Simulation summary

When a rutile TiO$_2$/SnO$_2$ (100) superlattice (3/3 cation-plane sequence, zero-stress P2 structure, undistorted rutile reference frame) is calculated with r2SCAN+rVV10 (remark: this method missed its lab check; the cell is polar, so this may be a frozen ferroelectric's response; undoped rutile TiO2 comes out much too soft), the soft-mode frequency along the a axis is 249 cm-1, the b-axis soft-mode frequency is 212 cm-1, the wavenumber of the soft transverse optical phonon polarised along c is 91 cm-1, the fractional soft-mode contribution to ε$_{ion}$ along a is 0.60, the soft-mode fraction of the ionic dielectric constant along b is 0.84 and the Δε$_{soft}$/ε$_{ion}$ along c is 0.16.